DFT results

When YIrWO6 in Pna21, orthorhombic is calculated with r2SCAN, the net magnetic moment μ is 0.00 μB/atom. We ran HSE06 on Al7Ge2P7 in R3m, rhombohedral and found that its theoretical minimum direct band gap is 0.87 eV and its theoretical E_g^SOC is 0.83 eV. We ran r2SCAN on Ta14Nb8HgBi4 in P4/mmm, tetragonal and found that its mean atomic volume is 21.2 Å³ per atom. We ran r2SCAN on ZrAsP in C2/m, monoclinic and found that its theoretical electronic band gap is 0.00 eV. When K7CuTa8O24 in P4mm, tetragonal is calculated with r2SCAN+U, the mass per unit volume is 7.09 g/cm3 and the formation energy with respect to competing phases is 30 meV atom⁻¹. We ran r2SCAN on a (1 0 0) slab of ScZrTe4 in P2/m, monoclinic and found that its surface energy γ is 0.07 J/m². When VRu6Ir2 in Cmcm is calculated with r2SCAN, the ΔH_f is -0.15 eV/atom. When FeW4(N3)23NF in P1, triclinic is calculated with HSE06, the theoretical electronic band gap is 1.42 eV. When Ba4PoS3 in C2/m, monoclinic is calculated with r2SCANh, the ΔH_f is -2.30 eV/atom. When Sc2AsS in I41/amd is calculated with r2SCAN, the compression modulus is 97 GPa. When CrVO4-type InPO4 is calculated with evGW0 from r2SCAN, the evGW0 direct band gap is 6.25 eV. When FeGaB in Pmma, orthorhombic is calculated with r2SCAN, the mean atomic volume is 10.9 Å³ per atom. We ran r2SCAN on Pt4Ga3Ge4 in P63mc, hexagonal and found that its theoretical electronic band gap is 0.00 eV. We ran G₀W₀@r2SCAN (with r2SCAN's spin-orbit coupling added) on Sn2TeI2 in P21/m and found that its theoretical G0W0+SOC direct band gap is 1.59 eV and its theoretical ΔE_g (direct minus fundamental, SOC-corrected G0W0) is 0.03 eV. When Ni17Rh2O20 in P-1, triclinic is calculated with r2SCAN+U, the mean atomic volume is 9.5 Å³ per atom. We ran HSE06+D3 on La2SeS2 in Pnma, orthorhombic and found that its ΔH_f is -2.50 eV/atom. When a (1 1 1) slab of VIr4Be3 in Pmmn, orthorhombic is calculated with r2SCAN, the work function is 5.03 eV. When Ag2Te2S in C2/m is calculated with r2SCAN+rVV10, the ΔH_f is 0.01 eV/atom. We ran HSE06 on TmAlO3 in Pnma, orthorhombic (remark: 4f levels left out) and found that its theoretical electronic band gap is 7.90 eV. When a (10-13) slab of Sc2Re3Al in P63/mmc, hexagonal is calculated with r2SCAN, the surface energy γ is 2.42 J/m². When Ba5Nb5O14 in P2/m, monoclinic is calculated with r2SCAN, the elastic shear modulus is 90 GPa and the Young's modulus (Y) is 227 GPa. When a (1 1 0) slab of YVRu2 in P4/mmm, tetragonal is calculated with r2SCAN, the work function is 3.57 eV. We ran r2SCAN on ReMnB4 in Pmma and found that its max. atomic moment is 1.04 Bohr magnetons, its saturation magnetization is 0.00 T, its absolute value of the spin polarization at E_F is 0.00 % and its energy of the lowest non-ferromagnetic order relative to the ferromagnetic state is -32 meV per magnetic atom. We ran r2SCAN on KPt2 in Fd-3m, cubic and found that its ΔH_f is -0.28 eV/atom. We ran r2SCAN+rVV10 on a (0 0 1) slab of CsLiS in P4/nmm, tetragonal and found that its ionization potential (IP) is 2.16 eV. We ran r2SCAN on Li2Cd29Sn2Te32 in P-4m2, tetragonal and found that its ΔH_f is -0.55 eV/atom. We ran r2SCAN on Hf6N2Te in C2221, orthorhombic and found that its mass per unit volume is 12.85 g/cm3, its formation energy with respect to competing phases is 75 meV atom⁻¹, its cohesive energy (E_coh) is 6.59 eV/atom and its electronic density of states at the Fermi level N(E_F) is 0.40 per eV per atom. We ran r2SCAN on Mg3Pt8Te11 in P-3, trigonal and found that its mean atomic volume is 27.9 Å³ per atom. When Mn2Ni3Al5 in C2/m, monoclinic is calculated with r2SCAN, the mean atomic volume is 12.5 Å³ per atom. We ran DD-r2SCANH with spin-orbit coupling on LiYMgB2N4 in P2/m, monoclinic and found that its theoretical electronic band gap is 4.94 eV. We ran HSEsol on Mg5Cd24SnSe30 in P1, triclinic and found that its theoretical minimum direct band gap is 1.15 eV and its theoretical E_g^SOC is 0.93 eV. When Pt5Al in P-62m, hexagonal is calculated with r2SCAN, the compression modulus is 250 GPa.